## zinc-blende GaP (F-43m), Mg on Ga's site next to a vacancy of P, charge -2, atom: Ga with 3 P at 2.43 to 2.52 Å and 1 Mg at 2.87 Å, 2.0 Å from the defect
PBEsol ΔSCF on r2SCAN geometries results
remark: such values missed their lab check, which had only other elements; one k-point can split like atoms by about 0.3 eV
change in gallium 2p binding energy from its perfect-crystal value: -1.31 eV

## Al2O3 layer on the (0001) surface of GaN, Ga atom (bonded to 1 O at 1.89 Å and 3 N at 1.94 to 1.96 Å; 2.6 Å from the defect's centre; 0.9 Å into the GaN from the interface at the Ga face (0001) of GaN) at interstitial H (charge -1; 2.7 Å into the GaN from the interface at the Ga face (0001) of GaN) in a stack
PBEsol ΔSCF on HSE06 geometries results
remark: atoms' shifts narrowly missed their lab check; one small model of the interface; the glass has partly ordered
ΔEB(Ga 2p) with respect to the mean EB inside the GaN without the defect: -0.15 eV
Ga 2p core-level shift in the initial-state approximation, relative to the average for atoms inside the GaN in the absence of the defect: -0.38 eV
screening part of ΔBE(Ga 2p) vs. avg. BE inside defect-free GaN: 0.23 eV

## amorphous Ga-Zn oxide (Ga:Zn = 1:1), Ga atom (neighbours O at 1.88, 1.88, 1.89 and 1.95 Å; nearest metal Zn at 3.02 Å; 2.27 Å from the defect) at an O vacancy (charge +2; the missing O was bonded to 1 Ga and 2 Zn; nearest metals Ga at 2.3 Å, Zn at 2.4 Å, Zn at 2.9 Å, Ga at 2.9 Å and Ga at 3.1 Å)
r2SCAN ΔSCF results
remark: not checked against measurements; a learned potential made the glass; without the cell's charged background, about 0.2 eV higher per unit of positive charge
Ga 2p XPS binding energy shift vs. the mean over Ga atoms in the defect-free film: 1.14 eV

## non-crystalline In-Ga oxide of metal composition In:Ga = 2:1, Ga atom (neighbours O at 1.82, 1.87, 1.95, 2.12 and 2.19 Å; nearest metal In at 3.06 Å), defect-free, quenched sample 3
r2SCAN ΔSCF results
remark: not checked against measurements; a learned potential made the glass
Ga 2p XPS binding energy shift vs. the mean over Ga atoms in the defect-free film: -0.04 eV

## non-crystalline In-Ga oxide of metal composition In:Ga = 1:5, Ga atom (with a share of the trapped electrons; neighbours O at 1.87, 1.91 and 1.96 Å; nearest metal Ga at 2.66 Å; 1.73 Å from the defect) at an O vacancy (charge 0; the missing O was bonded to 1 In and 2 Ga; nearest metals Ga at 1.5 Å, Ga at 1.7 Å, In at 2.2 Å, Ga at 3.5 Å and Ga at 3.6 Å)
HSE06 ΔSCF on r2SCAN geometries results
remark: not checked against measurements; a learned potential made the glass
Ga 2p XPS binding energy shift vs. the mean over Ga atoms in the defect-free film: -0.40 eV

## non-crystalline Ga-Zn oxide of metal composition Ga:Zn = 1:5, Ga atom (with a share of the trapped electrons; neighbours O at 1.85, 1.85 and 1.90 Å; nearest metal Zn at 2.53 Å; 2.56 Å from the defect) at interstitial H (charge -1; as a hydroxyl; nearest metals Zn at 2.3 Å, Zn at 2.4 Å, Zn at 2.6 Å, Ga at 2.6 Å and Zn at 2.6 Å)
r2SCAN ΔSCF results
remark: not checked against measurements; a learned potential made the glass; metals trap two of the electrons, and in HSE06 such forms are almost never as stable as charge +1; includes a lasting rearrangement of the glass; without the cell's charged background, about 0.2 eV higher per unit of positive charge
Ga 2p XPS binding energy shift vs. the mean over Ga atoms in the defect-free film: -0.20 eV

## amorphous Ga-Zn oxide (Ga:Zn = 2:1), Ga atom (with a share of the trapped electrons; neighbours O at 1.90, 1.98, 2.03 and 2.18 Å; nearest metal Ga at 2.53 Å; 1.55 Å from the defect) at an O vacancy with one H 2.6 Å away (charge -1; as H on metal; the missing O was bonded to 3 Ga; the metals nearest to the vacant site are Ga at 1.4 Å, Ga at 1.6 Å, Ga at 2.2 Å, Ga at 3.4 Å and Zn at 3.4 Å)
LAK ΔSCF on r2SCAN geometries results
remark: not checked against measurements; a learned potential made the glass; metals trap two of the electrons; without the cell's charged background, about 0.2 eV higher per unit of positive charge
Ga 2p XPS binding energy shift vs. the mean over Ga atoms in the defect-free film: -0.41 eV

## amorphous InGaZnO4 (cooled at 270 K/ps), Ga atom (with a share of the trapped electrons; neighbours O at 1.86, 1.86 and 1.87 Å; nearest metal Zn at 2.53 Å; 1.71 Å from the defect) at an O vacancy with one H 2.1 Å away (charge -1; as H on metal; the missing O was bonded to 1 Ga and 3 Zn; the metals nearest to the vacant site are Ga at 1.7 Å, Zn at 1.8 Å, Zn at 2.0 Å, Zn at 2.6 Å and Zn at 2.7 Å)
LAK ΔSCF on r2SCAN geometries results
remark: not checked against measurements; a learned potential made the glass; it may ionize in a larger cell; metals trap two of the electrons, and in HSE06 such forms are almost never as stable as charge +1; includes a lasting rearrangement of the glass; without the cell's charged background, about 0.2 eV higher per unit of positive charge
Ga 2p XPS binding energy shift vs. the mean over Ga atoms in the defect-free film: -1.50 eV

## amorphous In-Ga-Zn oxide (In:Ga:Zn = 2:3:1), Ga atom (with a share of the trapped electrons; neighbours O at 1.87, 1.88 and 1.97 Å; nearest metal In at 2.67 Å; 1.79 Å from the defect) at an O vacancy holding one H (charge -1; as H on metal; the missing O was bonded to 1 In and 2 Ga; nearest metals In at 1.8 Å, Ga at 1.8 Å, Ga at 2.4 Å, Zn at 2.8 Å and In at 2.9 Å)
r2SCAN ΔSCF results
remark: not checked against measurements; a learned potential made the glass; metals trap two of the electrons, and in HSE06 such forms are almost never as stable as charge +1; without the cell's charged background, about 0.2 eV higher per unit of positive charge
Ga 2p XPS binding energy shift vs. the mean over Ga atoms in the defect-free film: -0.21 eV

## amorphous Ga-Zn oxide (Ga:Zn = 5:1), Ga atom (with a share of the trapped electrons; neighbours O at 1.90, 1.91, 1.94 and 2.24 Å; nearest metal Ga at 2.76 Å; 1.72 Å from the defect) at an O vacancy with one H 2.4 Å away (charge -1; as H on metal; the missing O was bonded to 3 Ga; the metals nearest to the vacant site are Ga at 1.5 Å, Ga at 1.7 Å, Ga at 2.1 Å, Ga at 3.1 Å and Zn at 3.4 Å)
LAK ΔSCF on r2SCAN geometries results
remark: not checked against measurements; a learned potential made the glass; metals trap two of the electrons; without the cell's charged background, about 0.2 eV higher per unit of positive charge
Ga 2p XPS binding energy shift vs. the mean over Ga atoms in the defect-free film: -0.40 eV

## gallium nitride, Hg incorporated on the Ga sublattice, charge -1, atom: Ga with 4 N at 1.89 to 1.96 Å, 3.2 Å from the defect
PBEsol ΔSCF on r2SCAN geometries results
remark: such values missed their lab check, which had only other elements
change in gallium 2p binding energy from its perfect-crystal value: -0.50 eV

## pseudomorphic Al0.25Ga0.75N on GaN(0001), Ga atom (bonded to 3 N at 1.96 to 2.06 Å and 1 Ga at 2.76 Å; 2.3 Å from the defect's centre; 0.9 Å into the GaN from the interface at the Ga face (0001) of GaN) at an N vacancy with added F (charge 0; 2.2 Å into the GaN from the interface at the Ga face (0001) of GaN) in a stack
HSE06 ΔSCF results
remark: atoms' shifts narrowly missed their lab check; one small model of the interface; the alloy is an ordered stand-in
ΔEB(Ga 2p) with respect to the mean EB inside the GaN without the defect: -0.26 eV